Simulation summary

Calculations on the (010) surface of HfSi [Pnma] (axes: 6.9 × 3.8 × 5.2 Å) with rev-vdW-DF2 (remark: not checked against measurements) yield an E_vac − EF of 3.88 eV.
With PBEsol, we obtain for Ru(0001) with Pb in a quarter of its top layer (remark: the added element's arrangement is assumed) an E_vac − EF of 4.30 eV.
With r2SCAN, we obtain for the (001) face of vanadium trialuminide (VAl₃) [I4/mmm, No. 139] (D022 structure, 16.5 Å slab, relaxed in the 1×1 cell, cut between atomic planes 2.06 Å apart, with Al outermost on one side and V and Al on the other) (remark: r2SCAN probably overstates the clean faces' magnetism) an E_vac − EF (on the side cut with Al outermost) of 4.20 eV and an E_vac − EF (on the side cut with V and Al outermost) of 4.38 eV.
With LDA on rescaled PBEsol geometries, we obtain for the (5 -1 1) surface of titanium mononitride (TiN) [Fm3̄m, No. 225] (unreconstructed, vicinal to (100), most stable step-edge termination (PBEsol, mid-range chemical potentials), lowest-coordinated atom 3-fold N, excess of 0.5 N atoms per period relative to bulk plus terraces) (remark: not checked against measurements) an E_vac − EF of 4.28 eV.
With rev-vdW-DF2, we obtain for the (210) face of cobalt monosilicide (CoSi) [P2₁3, No. 198] (outer planes as cut: Co/Si/Si/Co at depths of 0.0/0.1/0.2/0.3 Å) (remark: not checked against measurements) an E_vac − EF of 4.79 eV. In experiments on CoSi (P213), the work function is 4.87 eV (polycrystal).
With optB88-vdW//rev-vdW-DF2, we obtain for the Rh₂Si (101) surface [Pnma, No. 62] (outer planes as cut: Si/Rh/Rh/Rh at depths of 0.0/0.2/0.5/0.7 Å, number 1 by rising energy of 2 such terminations, which differ deeper down, axes: 5.5 × 3.9 × 7.4 Å) (remark: not checked against measurements) an E_vac − EF of 5.03 eV.
Calculations on the (211) face of tantalum trialuminide (Al₃Ta) [I4/mmm, No. 139] (outer planes as cut: Ta/Al/Al/Al at depths of 0.0/0.4/0.8/1.3 Å, axes: 3.8 × 3.8 × 8.6 Å) with r²SCAN+rVV10//rev-vdW-DF2 (remark: not checked against measurements) yield an E_vac − EF of 3.87 eV. In experiments on Al3Ta (phase not stated), the work function is 3 eV (1500 K, approximate).
With RPBE on rescaled PBEsol geometries, we obtain for the (2 -1 1) surface of NiAl [Pm-3m] (unreconstructed, vicinal to Al-ended (100), second lowest-energy edge termination in PBEsol at midway chemical potentials, whose least coordinated atom is Ni with 8 neighbours, with 1 fewer Al atom per period than the crystal and its terraces would have) (remark: not checked against measurements) an E_vac − EF of 4.30 eV.